Compound & Symmetry & Functional & Remark & Formation energy referenced to the Pm-3m phases of CsPbCl3 and CsPbI3 [meV per atom] \\
\hline
CsPbI2Cl & P4/mmm, no. 123 & PBE & doubtful: the cell and its end members may not have kept one structure & 5.841 \\